First-principles data

When YMg$_9$Au$_3$ [C2/m] is calculated with r2SCAN, the real part ε$_1$ of the complex permittivity for 633 nm light is -11 and the absorptive part ε$_2$ of the complex permittivity for 633 nm light is 19.
We ran r2SCAN on MgAu3Zn2 [P4/mmm] and found that its average imaginary part of the interband relative permittivity (800–2500 nm) is 30.
When SrLaPd$_4$ [F$\bar{4}$3m] is calculated with r2SCAN, the average Bader charge of Sr is 1.28 e, the average Bader charge of La is 1.44 e and the average Bader charge of Pd is -0.68 e.
We ran r2SCAN on Fe$_{11}$Ge$_5$ [P4/mmm] and found that its bulk modulus K is 152 GPa.